When the reaction 1/2 O2(g) → O(surface) on Al(111) surface carrying 7.3 adsorbed oxygen atoms per nm², with no termination before adsorption (0.83 nm² cell) is calculated with r²SCAN+rVV10 (remark: this method missed its lab check), the average reaction energy from zero to this coverage is -4.89 eV and the ΔEr averaged over the coverage interval starting at 4.8 nm⁻² and ending at this coverage is -5.01 eV.
When the reaction H(surface) + HCl(g) → Cl(surface) + H2(g) on Si(111):H, one H on each top Si atom, after substituting Cl for 7.8 H per nm² (1.15 nm² cell) is calculated with r²SCAN+rVV10 (remark: this method missed its lab check on metals), the average reaction energy from zero to this coverage is -0.81 eV and the ΔEr averaged over the coverage interval starting at 5.2 nm⁻² and ending at this coverage is -0.75 eV.
When the reaction HCl(g) → Cl(surface) + 1/2 H2(g) on initially bare Cu(100), after adsorbing 15.8 Cl per nm² (1.01 nm² cell) is calculated with rev-vdW-DF2//r²SCAN+rVV10 (remark: r2SCAN+rVV10 missed its lab check; a rebuilt layer, which a real surface needn't reach), the average reaction energy from zero to this coverage is -0.54 eV.